Computed values

crystal, symmetry, case, theory, remark, log10 of the vacancies per host atom needed to trap half of the S (100 °C), log10 of the vacancies per host atom needed to trap half of the S (400 °C), log10 of the vacancies per host atom needed to trap half of the S (800 °C)
NiAl (nickel monoaluminide), "Pm-3m, no. 221", S at a vacancy trap on the Al sublattice, r2SCAN+rVV10 on rescaled r2SCAN geometries, "not checked against measurements; the lone vacancy reconstructs, with one Ni atom moved from its own site to a site of Al", -53.1, -29.5, -18.6
CoAl, Pm-3m, S trapped at a vacancy of Al, r2SCAN, "not checked against measurements; run without spin, though r2SCAN would give the crystal moments; the small cell strains the interstitial, raising its energy", -80.1, -44.5, -28.0
CuAl2 (copper dialuminide), "I4/mcm, no. 140", S at a vacancy trap on the Al sublattice, RPBE on rescaled r2SCAN geometries, not checked against measurements, -17.4, -10.1, -6.8
TiN, Fm-3m, S trapped at a vacancy of Ti, r2SCAN, "not checked against measurements; the small cell strains the interstitial, raising its energy", -29.3, -16.6, -10.7
Al3Sc, Pm-3m, S trapped at a vacancy of Sc, r2SCAN, not checked against measurements, -24.4, -13.7, -8.7
RuSi, Pm-3m, S trapped at a vacancy of Ru, RPBE on rescaled r2SCAN geometries, "not checked against measurements; the small cell strains the interstitial, raising its energy", -47.6, -26.7, -17.1
Ir (iridium), "Fm-3m, no. 225", one sulfur atom captured by a single vacancy, RPBE on rescaled r2SCAN geometries, "not checked against measurements; the small cell strains the interstitial, raising its energy", -54.1, -30.7, -19.9
Cu (copper), "Fm-3m, no. 225", one sulfur atom captured by a single vacancy, RPBE on rescaled r2SCAN geometries, not checked against measurements, -36.5, -20.7, -13.4
RuAl (ruthenium aluminide), "Pm-3m, no. 221", S at a vacancy trap on the Al sublattice, PBEsol on rescaled r2SCAN geometries, "not checked against measurements; the lone vacancy reconstructs, with one Ru atom moved from its own site to a site of Al", -74.1, -41.0, -25.7
Pd (palladium), "Fm-3m, no. 225", one sulfur atom captured by a single vacancy, RPBE on rescaled r2SCAN geometries, "not checked against measurements; run without spin, though r2SCAN would give the crystal moments", -16.6, -10.0, -6.9
IrAl, "Pm-3m, no. 221", S at a vacancy trap on the Al sublattice, r2SCAN, "not checked against measurements; the real crystal is probably full of vacancies, unlike this ideal one; the small cell strains the interstitial, raising its energy", -45.9, -25.9, -16.7